Formula & Space group & Case & Theory & Average nearest-neighbor outward relaxation at the defect site [Å] & Largest displacement magnitude among host-lattice atoms [Å] \\
\hline
L12 Pt3Zn & Pm-3m & neutral Zn-on-Pt antisite, 32-atom cell & GGA-PBEsol & -0.016 & 0.045 \\